Compound, Space group, Case, Method, Remark, Density of states within about 0.2 eV of the Fermi level [states/eV per atom]
Sc₂InS(112̄0), R3m, 5.3 Å slab, GGA-PBEsol, -, 0.892
CuIn(101̄0), P6/mmm, 15.3 Å slab, GGA-PBEsol, doubtful, 0.374